DFT results

amorphous SiO2 with 4.1 OH per nm², reaction O-H* + RuO4 → O-RuO3(OH)* at a full inhibitor layer of 2,2,6,6-tetramethyl-3,5-heptanedione (enol) (bound by Hthd + OH* → C11H19O2* + H2O; 1.4 per nm²), less one molecule per cell,, 1.45 nm² cell, gas at 10 Pa
functional: transition-state theory on HSE06-D3(BJ)//r²SCAN+rVV10
remark: not checked against measurements; its electronic state is in doubt; one patch of a glass that a learned potential made; the slab has a lower form; with estimated vibrations
log10 of the rate constant of the reaction from the adsorbed state in s⁻¹ (250 °C): -1.6